DFT results

## V_O + N near the interface of a-Al2O3 on a-InGa3Zn2O8, 2.6 Å from interface 1 on the amorphous InGa3Zn2O8 side
HISS results
remark: one site in one model; a metastable level in HSE06; the same calculation in HSE06 missed its lab check
Fermi level above the amorphous InGa3Zn2O8 VBM at which charge states 0 and -1 have equal formation energy: 2.74 eV